Simulation summary

α-AlF3(01-12) at its fivefold-coordinated site, reaction Al* + 3 F* + HNMe2(g) → Al vacancy + AlF2(NMe2)(g) + HF(g) at a top Al atom (originally bonded to 5 F), 1.92 nm² cell
functional: r2SCAN+rVV10
remark: this method missed its lab check on which materials etch
overall reaction energy per atom removed: 6.59 eV

InGaZnO4 in the amorphous state, In atom (bonded to 6 O at 2.11 to 2.32 Å), defect-free, quenched sample 3
functional: DFT-r2SCAN
remark: such values missed their lab check, which had only other elements; a learned potential made the glass
quadrupole coupling C_Q of ¹¹⁵In: -178 MHz
field-gradient asymmetry η: 0.52

Ru (space group P63/mmc), step along [0001] on the (10-10) surface, unreconstructed, terrace ending in a close pair of planes, one layer high, from the vicinal (6-1-50) surface with terraces 14.8 Å wide, lowest-energy edge termination in PBEsol, whose least coordinated atom is Ru with 7 neighbours
functional: r2SCAN+rVV10 on rescaled PBEsol geometries
remark: this method missed its lab check; run without spin, though a magnetic state lies lower
step formation energy per period: 1109 meV
step formation energy per length: 260.8 meV/Å

single Cu adatom on Mo(110) with Si in a quarter of its top layer
functional: RPBE
remark: not checked against measurements; the added element's arrangement is assumed
hopping diffusion barrier in the easiest direction: 0.316 eV
barrier for exchange with a surface atom: 0.790 eV

the Σ13 (31-40)[0001] symmetric tilt grain boundary in hcp Zr
functional: RPBE
remark: the same calculation in r2SCAN missed its lab check; may depend on the cell's size; the boundary is a wide layer
grain boundary energy: 0.493 J/m²

wurtzite GaN (space group P63mc), interstitial Co, charge +1, spin 1, about C3v symmetry, nucleus: N with 4 Ga at 1.94 to 1.96 Å, 5.55 Å from the atom with the most spin, mean of 3 alike
functional: DD-PBE0 on HSE06 geometries
isotropic ¹⁴N hyperfine coupling a: 0.56 MHz
axial ¹⁴N hyperfine coupling b (A∥ = a + 2b): 0.10 MHz
quadrupole coupling eQVzz/h of ¹⁴N: 0.07 MHz
net spin on the atom (in its Voronoi cell): 0.003 electrons

monoclinic hafnium oxide, Mn_Hf center, net spin 4 μB at charge -1 and 5 μB at charge -2
functional: DD-r2SCAN
remark: such values missed their lab check
vertical emission energy if radiative (electron capture at charge -1): 1.79 eV
vertical photoionization energy (electron release from charge -2): 4.86 eV

Ruddlesden–Popper (RP) compound Sr4Ti3O10, (001) film clamped to the lattice of SrVO3, space group Cmce, the ideal Ruddlesden-Popper cell's axes a ≤ b, single domain at 0 K and fixed strain
functional: DFT (LDA)
remark: the same calculation in r2SCAN+rVV10 missed its lab check
permittivity between fields of ±1 MV/cm (normal to the film): 44.8
polarization induced by 1 MV/cm (normal to the film): 3.88 μC/cm²
energy density stored at 1 MV/cm (normal to the film): 1.93 J/cm³

amorphous SiO2 film surface with an areal OH density of 4.1/nm², reaction [C2H3O2]* + Mo(cht)(CO)3 → [C2H3O2]Mo(cht)(CO)2* + CO (Mo(cht)(CO)3 = tricarbonyl(cycloheptatriene)molybdenum) at a full inhibitor layer of acetic acid (bound by AcOH + OH* → C2H3O2* + H2O; 3.4 per nm²), less one molecule per cell,, 1.45 nm² cell
functional: r2SCAN+rVV10
remark: an unconfirmed saddle; one patch of a glass that a learned potential made; the slab has a lower form
reacting Mo-O distance at the transition state: 2.35 Å
reacting Mo-C distance at the transition state: 2.59 Å

diamond cubic silicon, Sc_i center, charge +2, spin 1/2, about C3v symmetry, nucleus: Si with 4 Si at 2.35 Å, 5.97 Å from the atom with the most spin, mean of 3 alike
functional: DFT-HSE06
remark: the isotropic part lacks core polarization
isotropic ²⁹Si hyperfine coupling a: -12.6 MHz
axial ²⁹Si hyperfine coupling b (A∥ = a + 2b): -0.56 MHz

iridium (space group Fm-3m), substitutional Bi on the Ir site at the 1/2⟨110⟩ 60° dislocation, Burgers vector 1/2⟨110⟩, line along ⟨110⟩, glide plane (111), one defect per 8.1 Å of line
functional: DFT-PBEsol
distance from Bi to its nearest atom (in the bulk): 2.75 Å
Löwdin charge of Bi (in the bulk): 0.10 e

hexamethyldisiloxane adsorbed on hydroxylated α-Al2O3(0001), with 15.3 bridging OH per nm², coverage 0.73 per nm², intact
functional: ωB97M-V//r2SCAN+rVV10
remark: not checked against measurements
adsorption energy (negative if bound): -0.84 eV

monoclinic (P21/c) Hf0.5Zr0.5O2 with Sm on 6.25% of the cation sites and compensating vacancies on 1.56% of the O sites, stress-free, one quasi-random Hf15Zr15Sm2O63 cell
functional: r2SCAN+rVV10
effective coordination number of O: 3.4
mean bond length of O: 2.139 Å

dissociative attachment process e + MoF6 → F⁻ + MoF5 in the gas phase
functional: B2GP-PLYP-D3(BJ)//ωB97X-D3(BJ)
remark: not checked against measurements
thermochemical threshold energy at 0 K: 0.41 eV

osmium (space group P63/mmc), freestanding 4.1 nm thick membrane with (0001) surface orientation, made, 19 atomic layers, 300 K, current along [1-100]
functional: PBEsol + non-self-consistent spin-orbit coupling on rescaled r2SCAN geometries
remark: not checked against measurements; a lower magnetic state may have been missed
ballistic conductance per width (Fermi level shifted by -0.2 eV): 59.4 G₀/nm
ballistic conductance per width (Fermi level shifted by -0.1 eV): 59.7 G₀/nm
ballistic conductance per width (Fermi level shifted by +0.1 eV): 61.8 G₀/nm
ballistic conductance per width (Fermi level shifted by +0.2 eV): 62.5 G₀/nm

A15 triniobium aluminide (space group Pm-3n)
functional: DFT-PBEsol
remark: not checked against measurements; the lattice has imaginary phonons at 295 K in one or more functionals
Fermi surface area summed over both spins: 40.1 Å⁻²
mean Fermi velocity: 3.02 ×10⁵ m/s
density of states at the Fermi level: 1.64 states/(eV atom)

β-Si3N4(0001) covered with NH2 (6.0 nm⁻²) and NH (6.0 nm⁻²), band of the rock of NH2 bonded to Si (the lower in wavenumber of 2 such; 2 modes per cell) at the reacting site after the step N-H* + MoF6 → N-MoF5* + HF, 1.5 nm² cell
functional: DFT-PBEsol
remark: not checked against measurements; the product may have lower forms; less sure, as it couples to atoms that were held
infrared intensity (per cell, field normal to the surface): 1.0 km/mol

Ga2O3 in the amorphous state, O atom (neighbours Ga at 1.82 Å (which has 4 O), Ga at 1.90 Å (5 O), Ga at 1.97 Å (5 O)), defect-free, quenched sample 3, 1 eV broadening, energy scale calibrated to ZnO's measured peak
functional: LAK with a full core hole on r2SCAN geometries
remark: not checked against measurements; a learned potential made the glass
peak cross-section of the O K-edge absorption (1st of 3 peaks): 1.07 Mb
peak cross-section of the O K-edge absorption (2nd of 3 peaks): 0.87 Mb
peak cross-section of the O K-edge absorption (3rd of 3 peaks): 0.78 Mb

polarite (BiPbPd2), r2SCAN structure, axes b < a < c
functional: DFT-HSE06
product ρλ of resistivity and mean free path (constant mean free path, along a): 18.8 ×10⁻¹⁶ Ω m²
product ρλ of resistivity and mean free path (constant mean free path, along b): 18.4 ×10⁻¹⁶ Ω m²
product ρλ of resistivity and mean free path (constant mean free path, along c): 25.9 ×10⁻¹⁶ Ω m²
product ρλ of resistivity and mean free path (constant mean free path, from the conductivity's mean over directions): 20.5 ×10⁻¹⁶ Ω m²

gas-phase dissociative electron attachment e⁻ + EtCHO → CH3CH2CO⁻ + H, parent molecule: propanal
functional: CCSD(T)//ωB97X-D3(BJ)
remark: not checked against measurements
thermochemical threshold energy at 0 K: 3.36 eV

reaction of AlF3 with HI to form AlF2I and HF in the gas phase
functional: transition-state theory with Eckart tunneling on ωB97M-V//ωB97X-D3(BJ)
remark: this method missed its lab check on rates; overstated, as the saddle lies below the reactants
log10 of the rate constant in cm³ molecule⁻¹ s⁻¹ (100 °C, high-pressure limit): -14.1
log10 of the rate constant in cm³ molecule⁻¹ s⁻¹ (200 °C, high-pressure limit): -13.1
log10 of the rate constant in cm³ molecule⁻¹ s⁻¹ (300 °C, high-pressure limit): -12.7
log10 of the rate constant in cm³ molecule⁻¹ s⁻¹ (400 °C, high-pressure limit): -12.6

gas-phase reaction P(OtBu)3 + H2O → P(OH)(OtBu)2 + tBuOH
functional: PBE0-D3(BJ)
magnitude of the transition state's imaginary frequency: 217 cm-1
O-H distance in the transition state (breaking bond): 1.484 Å
P-O distance in the transition state (breaking bond): 2.178 Å
O-H distance in the transition state (forming bond): 1.023 Å
P-O distance in the transition state (forming bond): 2.067 Å

VHfSi (space group P4/nmm), r2SCAN structure
functional: r2SCAN with spin–orbit coupling + Boltzmann transport with a constant mean free path
remark: the same calculation in r2SCAN missed its lab check; so anisotropic that a polycrystal's value can lie far from the mean
ordinary weak-field Hall coefficient at 295 K (negative if electron-like) (field along a): 1.75 ×10⁻¹⁰ m³/C
ordinary weak-field Hall coefficient at 295 K (negative if electron-like) (field along c): 0.600 ×10⁻¹⁰ m³/C
ordinary weak-field Hall coefficient at 295 K (negative if electron-like) (averaged over directions): 1.37 ×10⁻¹⁰ m³/C

W-O cleavage by aqueous HO2⁻ (O-O bond preserved) in a WO2(OH)-OWO2OH cluster representing WO3, 3 further explicit waters, etchant at 1 mol/L, a path on which the metal first binds the new group
functional: ωB97M-V/SMD//B3LYP-D4
remark: this method missed its lab check; the vibrations don't confirm a saddle; includes the metal's uptake of water; the metal may hold too few waters; forms with a further bridge, which can be much lower, were left out
electronic energy of the first transition state relative to the separated reactants (W-O forms): -152.0 kJ/mol